Simulation summary

At the r2SCAN level, InP: the InP(110) surface with 1 Cl, 1 S and 2 H added, structure d870d7 shows an energy relative to the initial configuration of -1.10 eV.